Simulation summary

Q: What does r2SCAN meta-GGA give for a neutral missing N atom (V_N) (site 2 of 4) in Hf₄NbCN₄ [R3m] (supercell of 30 atoms)?
A: The average outward breathing displacement of the defect's nearest neighbours is 0.017 Å and the largest displacement of a host atom is 0.042 Å.

Task: estimate the DFT (PBEsol) result for HfZrRuCo [F-43m].
Answer: lowest ω_opt(Γ) (< 0 if imaginary) 161.4 cm-1

Task: estimate the r2SCAN meta-GGA result for the (11-20) surface plane of CsZnAs [P-6m2] (6.3-Å-thick slab).
Answer: E_vac − E_VBM 3.54 eV

Q: What does r2SCAN meta-GGA give for ordered Ti₂GaSn₁.₅Ge₁.₅ [Cm]?
A: The density of electronic states g(E) within roughly 0.4 eV on either side of the Fermi level is 0.386 states/eV per atom and the enthalpy of mixing ΔH_mix from the Amm2 end members Ti₂GaGe₃ and Ti₂GaSn₃ is 47.48 meV atom⁻¹.

Task: estimate the DFT-LDA result for the (110) surface plane of Ni₃Te₂Se₄ [C2/m] (14.4-Å-thick slab).
Answer: density of electronic states g(E) within roughly 0.2 eV on either side of the Fermi level 0.655 states/eV per atom

Q: What does DFT (PBEsol) give for the (110) surface plane of ScPtAgIn [F-43m] (9.3-Å-thick slab)?
A: The calculated bandgap energy is 0.00 eV.

Task: estimate the HSE06+D3(BJ) result for Nb at the Si position (Nb_Si) in CdI2-type silicon(IV) sulfide (6.25% Nb doping) (remark: doubtful: the cells may differ in a second way, such as a distortion that only some of them made, so their differences needn't come from the stated change).
Answer: calculated widest gap in the density of states around EF 0.906 eV and calculated HOMO-LUMO energy gap ΔEHL 0.906 eV

Task: estimate the DFT (PBEsol) result for Bi at the Cu position (Bi_Cu) (site 1 of 3) in Cu₂C₃S₃ [P-1] (12.5% Bi doping).
Answer: density of electronic states g(E) within roughly 0.4 eV on either side of the Fermi level 0.162 states/eV per atom

Q: What does HSE06 hybrid DFT give for the (11-20) surface of Ba3Ca [P-6m2] (8.4 Å film)?
A: The calculated bandgap energy is 0.00 eV.

Q: What does HSE06+D3(BJ) give for Ga substituting for Se (site 1 of 2) in SeS2 [P1] (1 in 12) (remark: doubtful: it includes the strain energy of another functional's geometry)?
A: The energy of substitution is 0.28 eV.

Task: estimate the r2SCAN meta-GGA result for the (010) surface of ZrCoSi [P21/m] (7.5 Å film).
Answer: surface energy per unit area 2.54 J m-2

Task: estimate the HSE06 hybrid DFT result for MgAuF₅ [P-1].
Answer: calculated HOMO-LUMO energy gap ΔEHL 4.380 eV

Q: What does r2SCAN meta-GGA give for Zn substituting for Ga (4-fold site) in Ca2Ir4Ga3Al [P-4m2] (1 in 12)?
A: The lattice parameter a is 4.195 Å, the lattice parameter c is 10.27 Å, the ⟨d⟩ from the doped site to its 4 NNs is 2.510 Å and the relative change in volume per atom is -0.230 %.

Task: estimate the SCAN result for MgSn₂O₃ [C2/m] (remark: doubtful: it includes the strain energy of another functional's geometry).
Answer: formation energy from the elements -1.82 eV atom⁻¹

Q: What does HSE03 give for a neutral missing Cu atom (V_Cu) (site 2 of 4) in AgCu₈In₃ [P3m1] (supercell of 36 atoms)?
A: The density of electronic states g(E) within roughly 0.4 eV on either side of the Fermi level is 0.265 states/eV per atom.

Q: What does HSE06 hybrid DFT give for a neutral missing Ba atom (V_Ba) (14-fold site) in Ba₂Ca₂PBiO [I4mm] (supercell of 35 atoms) (remark: doubtful: the moment doesn't fit the electron count, so bands are partly filled on this k-mesh)?
A: The calculated widest gap in the density of states around EF is 1.050 eV, the calculated HOMO-LUMO energy gap ΔEHL is 0.000 eV, the net spin magnetisation per cell is 1 μ_B and the maximum spin magnetic moment on a single atom is 0.301 μ_B.

Q: What does DFT (PBEsol) give for Sn2Ge3Se2Te3 [R3m]?
A: The calculated bandgap energy is 0.25 eV.

Task: estimate the r2SCAN+D3(BJ) result for a free-standing 2D crystal of gold(II) fluoride [Cmce] (4 ML).
Answer: calculated bandgap energy 0.00 eV

Task: estimate the DFT (PBEsol) result for the (001) surface of YTiF6 [Fm-3m] (12.4 Å film).
Answer: magnetic moment 0.12 μB/atom

Q: What does r2SCAN meta-GGA give for Sc₂InN [Cmcm]?
A: The V/N is 16.9 Å^3/atom.

Q: What does r2SCAN meta-GGA give for Pb at the In position (Pb_In) in cubic double perovskite Cs₂KInCl₆ (sublattice concentration 1/4)?
A: The energy of substitution is 2.09 eV.

Task: estimate the r2SCAN meta-GGA result for Bi at the Mn position (Bi_Mn) in LiCu₃MnSe₄ [P-43m] (sublattice concentration 1/4).
Answer: density of electronic states g(E) within roughly 0.4 eV on either side of the Fermi level 0.463 states/eV per atom, degree of spin polarisation around EF 56.99 %, net spin magnetisation per cell 8.014 μ_B and maximum spin magnetic moment on a single atom 3.687 μ_B

Q: What does HSE06 hybrid DFT give for MnCrAl₂B₂ [C2/m]?
A: The calculated bandgap energy is 0.00 eV.

Task: estimate the DFT (PBEsol) result for a neutral S vacancy (next to 1 S) in a sheet of AsS2 (30-atom cell).
Answer: E_vac − E_VBM 5.44 eV

Q: What does r2SCAN meta-GGA give for the (100) surface plane of YPt₃As [I4mm] (10.0-Å-thick slab)?
A: The surface energy per unit area is 1.46 J m-2.

Q: What does optPBE-vdW give for Pd₂AuAg₂In₂ [C2/m] (remark: doubtful: it includes the strain energy of another functional's geometry)?
A: The formation energy from the elements is -0.20 eV atom⁻¹.

Q: What does BLYP give for the (110) surface plane of Heusler ScPt₂In (4.6-Å-thick slab) (remark: doubtful: it includes the strain energy of another functional's geometry)?
A: The surface energy per unit area is 0.68 J m-2.

Q: What does r2SCAN meta-GGA give for ScSbS₂ [C2/c]?
A: The density of electronic states g(E) within roughly 0.4 eV on either side of the Fermi level is 0.152 states/eV per atom and the maximum zone-centre phonon frequency ω_max of the modelled cell is 355.9 cm-1.

Task: estimate the HISS result for the (001) surface plane of Sn₃Se₄ [C2/m] (18.6-Å-thick slab).
Answer: work function 5.29 eV

Q: What does PET-MAD-S 1.6 (machine-learned potential) give for the (110) surface plane of Ba₂Ca₃Ag₂ [C2/m] (12.6-Å-thick slab)?
A: The surface energy per unit area is 0.56 J m-2.

Task: estimate the r2SCAN meta-GGA result for Sc₄PtCu₂Ga [R-3m].
Answer: density of electronic states g(E) within roughly 0.2 eV on either side of the Fermi level 0.653 states/eV per atom

Task: estimate the r2SCAN meta-GGA result for CdMgZn4O6 [Cm].
Answer: volumetric mass density 5.447 g/cm^3, avg. NN distance rNN 1.982 Å, lattice parameter a 12.06 Å, b-axis lattice constant 3.293 Å, lattice parameter c 7.832 Å and lattice angle β of the conventional cell 104.3 °